Calculated properties

1. ordered Sn$_{0.25}$Si$_{0.75}$C [Pmm2]: PBE+D3(BJ) ΔH$_f$ 0.1 eV/atom
2. tetragonal F$_2$Sn: LDA ΔH$_f$ -2.6 eV/atom; vs experimental value: F2Sn (monoclinic, C2/c): formation enthalpy = -649 kJ/mol